{"compound": "Ba2ZrTiO6", "space_group": "Fm-3m", "system": "Ba migration by the vacancy mechanism, charge: 2, path: the easiest", "method": "r2SCAN on a learned potential's paths", "migration barrier E_m [eV]": 4.83}
{"compound": "(111) MgCu2SiSeS3 surface", "space_group": "No. 8", "system": "terminated by S over Si, S and Cu, from the bulk band edges", "method": "DFT (r2SCAN)", "CBM depth below vacuum [eV]": 3.54}
{"compound": "Li2CdSiS4", "space_group": "Pmn21", "system": "Ag on Cd's site", "method": "r2SCAN with HSE06 band edges", "remark": "further charges may be stable", "emission bandwidth at room temperature for electron capture by a center of charge 0 [eV]": 0.39}
{"compound": "langasite-type TaFe3Sr3Si2O14", "method": "r2SCAN+U", "calculated min. direct gap [eV]": 3.19, "bandgap calculated with spin–orbit coupling (SOC) [eV]": 3.02}